Pt2AuAg3 (P4/mmm) (at 3 GPa) was studied in HSE06, where its density of states within about 0.2 eV of the Fermi energy equals 0.289 states/eV per atom.
Within rMS-RPBEl, Sc2InAlN4 (R-3m) (-1.5% biaxial strain in the (0001) plane) is found to have an average volume per atom of 11 Å^3/atom.
Within HSE06, BaLu2O4 (Cmcm) is found to have a lattice parameter along the a axis of 3.367 Å, a unit-cell edge length b of 11.11 Å, a lattice parameter c of 11.29 Å, a mass per unit volume of 8.673 g/cm3, a mean nearest-neighbor separation of 2.274 Å and an average distance from Ba to its 6 nearest neighbors of 2.707 Å.
Within PET-OMat-S (machine-learned potential), Ca2CdWO6 (R3) is found to have a lowest optical-branch frequency at the BZ center (negative for an imaginary mode) of 106.7 cm-1.
Within HSE06, GaSnSb (P-3m1) (+3% uniaxial strain along [1-100]) is found to have an average volume per atom of 32 Å^3/atom.
GdSiO (C2/m) was studied in HSE06, where its average volume per atom equals 18 Å^3/atom.
BeZnSi2Sb2P2 (C2) was studied in HSE06, where its CBM effective mass equals 0.32 m₀.
Sr2Fe2OS2Cl2 (I4/mmm) was studied in r2SCAN+rVV10, where its density of states within about 0.2 eV of the Fermi energy equals 0.327 states/eV per atom, its near-E_F spin polarization equals -99.63 % and its largest single-site spin moment (m_max) equals 3.574 Bohr magnetons.
Within HSE06, In2B5Sb7 (R3m) is found to have a computed bandgap of 0.0 eV.
Within PBEsol, IrCuAl6 (P4/mmm) is found to have an incompressibility of 132 GPa.
Within AM05, rock salt zinc monoxide (Fm-3m) (-1% uniaxial strain along [001]) is found to have a computed bandgap of 0.9 eV. In experiments on unstrained ZnO (hexagonal), the band gap is 3.3 eV (298 K, direct, approximate).
Within r2SCAN, Ti4Ga3Hg (I4/mmm) is found to have a lowest optical-branch frequency at the BZ center (negative for an imaginary mode) of 87.50 cm-1.
CaZnF5 (C2/c) was studied in PET-MAD-S 1.6 (machine-learned potential), where its average volume per atom equals 14 Å^3/atom.
KBaRu2O6 (Pmmm) (on the lattice of KBaTi2O6) was studied in HSE06, where its magnetic moment per atom equals 0.5 μ_B/atom.
Within HSE06, Sc6NiRu2Ir3 (C2/m) is found to have an average volume per atom of 16 Å^3/atom.
Within BLYP, TaMoW6 (Cmmm) is found to have an average volume per atom of 17 Å^3/atom.